Calculations on P_Ni at the Σ5 (210)[001] STGB of CsCl-type NiAl (area per solute atom of 0.73 nm²) with RPBE (remark: not checked against measurements) yield a segregation energy from a substitutional site in bulk NiAl (negative if bound) (most stable site) of -1.26 eV.